Computed values

| compound | method | remark | result |
|---|---|---|---|
| cubic BaO(100)/cubic Ge(100) | r²SCAN+rVV10 with HSE06 band edges | - | valence band offset of the film with respect to the substrate -3.29 eV; conduction band offset of the film with respect to the substrate -0.731 eV |
| rhombohedral CuFeO2(01-12) on a cubic MgO(100) substrate | r²SCAN+rVV10 | - | W_sep 1.44 J/m2; closest atomic contact across the interface 1.98 Å; interface dipole (ID) 1.40 eV |
| cubic Ag(110) on a cubic Na2S(110) substrate, lattice match 3 | r²SCAN+rVV10 with HSE06 band edges | this method failed a lab check: a barrier's change between two metals on one substrate | electron injection barrier 1.05 eV; hole injection barrier 2.53 eV |
| orthorhombic AlGaN2(010) [wurtzite (10-10)] on a tetragonal YPO4(110) substrate | r²SCAN+rVV10 | - | W_sep 0.879 J/m2; closest atomic contact across the interface 1.97 Å; interface dipole (ID) 0.0254 eV |
| tetragonal TiAl3(112) on an orthorhombic YAlO3(100) substrate, lattice match 2 | r²SCAN+rVV10 | this method failed a lab check: work of separation | W_sep 1.41 J/m2 |
| cubic BaF2(111) on a cubic MgO(100) substrate, lattice match 2 | r²SCAN+rVV10 | - | W_sep 0.416 J/m2; closest atomic contact across the interface 2.06 Å; interface dipole (ID) -0.683 eV |
| cubic CoSi(100) on a tetragonal Mo2N(001) substrate | r²SCAN+rVV10 | - | W_sep 3.72 J/m2; closest atomic contact across the interface 2.01 Å; work function of the film minus that of the substrate 0.853 eV |
| SrSn0.5Hf0.5O3/SrSn0.25Hf0.75O3 heterojunction, (001) orientation, at the in-plane lattice constant of BaHf0.75Sn0.25O3 | a dielectric-dependent hybrid with spin–orbit coupling | this method failed a lab check: barrier for electrons | conduction band offset of the second layer with respect to the first layer 0.0120 eV |